Calculated properties

SevenNet-l3i5 (machine-learned potential) predicts that the (110) surface of Ca3CdO4 [P4/mmm] (9.5 Å film) has a surface energy of 0.6 J/m².
LDA predicts that the K$_2$PtS$_2$ (010) surface [Immm] (film thickness 6.9 Å) has a surface energy of 0.5 J/m².
r²SCAN gives the (010) surface of alpha-SnS [Pnma] (8.1 Å film) (remark: doubtful: it includes the strain energy of another functional's geometry) a surface energy of 0.4 J/m².
SevenNet-l3i5 (machine-learned potential) predicts that the sodium magnesium trifluoride (100) surface [Pnma] (film thickness 11.0 Å) has a surface energy of 0.6 J/m².
r²SCAN predicts that the SnSi$_4$C$_2$Ge$_3$ (010) surface [Cm] (film thickness 3.6 Å) (remark: doubtful: it includes the strain energy of another functional's geometry) has a surface energy of 0.9 J/m².
r²SCAN gives the (001) surface of MgC2 [I4/mmm] (8.4 Å film) a surface energy of 1.1 J/m².
PBE gives the Al$_3$PAs$_2$ (010) surface [Cc] (film thickness 11.9 Å) (remark: doubtful: it includes the strain energy of another functional's geometry) a surface energy of 0.8 J/m².
PET-OMat-S (machine-learned potential) predicts that the (001) surface of HfTiO4 [C2/m] (19.5 Å film) has a surface energy of 1.1 J/m².